Simulation summary

Compound	System	Method	Remark	Solute-induced increase in specific grain boundary resistance [fΩ m²]	Specific resistance [fΩ m²]	Average electron reflection coefficient [%]	Specific Landauer conductance (per unit area) [×10¹⁵ S/m²]
Si at the Σ9 (114)[1-10] symmetric tilt grain boundary in fcc Ir	substituting for Ir, 3.19 solute atoms per nm²	LAK + Landauer transport	the same calculation in r2SCAN missed its lab check on pure metals' clean boundaries; a lower structure may exist; may not be converged	0.090	0.660	57.1	0.8659